Computed values

- 4H-SiC (space group P63mc), Ti on Si's site next to interstitial F, 4H polytype, charge 0, spin 1/2, on the quasi-cubic site of Si, about Cs symmetry, nucleus: Si with 4 C at 1.83 to 1.91 Å, 3.23 Å from the atom with the most spin, mean of 2 alike: HSE06 hybrid DFT (remark: this charge is never the stable one) integrated spin magnetization in the atom's Voronoi volume 0.006 electrons, atomic s spin population ρs (PAW sphere) 0.002 electrons, p-projected spin magnetization within the atom's PAW sphere 0.002 electrons
- hafnium oxide (space group Pca2_1), Y–Si complex (Y_Hf–Si_Hf), charge 0, spin 1/2, about C1 symmetry, nucleus: Hf with 7 O at 2.08 to 2.34 Å, 3.38 Å from the atom with the most spin: HSE06 hybrid DFT (remark: a lower, rearranged state exists; the electron may be partly the host's own) integrated spin magnetization in the atom's Voronoi volume -0.003 electrons, integrated d spin density inside the atomic PAW sphere -0.003 electrons